DFT results

[r2SCAN+rVV10//rev-vdW-DF2] SiH2F adsorbate on IrSi(011) with Si termination, indexed with axes b < a < c (remark: the same calculation in rev-vdW-DF2 missed its lab check; some starts fell apart, so it may be short-lived): formation energy relative to HF(g), SiH4(g) and H2(g) = -2.99 eV